Hf15NbGe16 (No. 8) / DFT-LDA / compression modulus: 151 GPa
WFe2Be3 (No. 191) / GGA-PBEsol / compression modulus: 226 GPa
TiSiO4 (No. 216) / r²SCAN / compression modulus: 121 GPa
CsRb(SH)(SeH) (No. 75) / r2SCAN+rVV10 / compression modulus: 18 GPa